Computed values

Compound  Space group  System  Functional  Density of states N(E) averaged over approximately EF ± 0.4 eV [states/eV per atom]
Pd4GeSe8  I-4m2, no. 119  -  DFT-PBEsol  0.524
Sn2Si5C6Ge  R3m  B substituting for C (site 6 of 6), 16.7% B  MS0  0.107